First-principles data

Sr-Cu compound SrCu (space group P6₃/mmc) by r2SCAN+rVV10 => monolayer strain on release from the crystal 0.2 %, layer-to-layer distance in the crystal 7.74 Å, distance of closest approach between atoms of different layers 4.50 Å